* elpasolite Rb2KInF6: WC electron effective mass 0.58 m_e
* monoclinic GaAl3B2As6 (Cm, no. 8), -0.5% (001) biaxial strain: revPBE electron effective mass 0.22 m_e
* tetragonal vanadium difluoride (P4_2/mnm, no. 136), -0.5% (001) biaxial strain: mBJ electron effective mass 1.77 m_e
* ScNbO4 (Cmmm): PBEsol electron effective mass 0.82 m_e
* monoclinic Ge3Si3N8 (Cc, no. 9): r²SCAN+D3(BJ)-ATM electron effective mass 0.37 m_e
* cubic MnN2O6 (Pa-3, no. 205), +1% axial strain in the [111] direction: PBEsol (remark: doubtful) electron effective mass 2.47 m_e
* cubic BZO (Pm-3m, no. 221): PBEsol electron effective mass 0.47 m_e
* tetragonal Ba2SnZrO6 (P4/mmm, no. 123): PBEsol electron effective mass 0.31 m_e
* orthorhombic MgCd2Zn2Te5 (Imm2, no. 44), -2% (001) biaxial strain: PBEsol electron effective mass 0.09 m_e
* orthorhombic zinc tin trioxide (Pnma, no. 62), with the lattice vectors of CdSnO3: PBE electron effective mass 0.14 m_e
* orthorhombic CaMgAsBr (Pmm2, no. 25), 1 GPa: PBE electron effective mass 0.20 m_e
* KInClBr (P4mm): PBE electron effective mass 0.34 m_e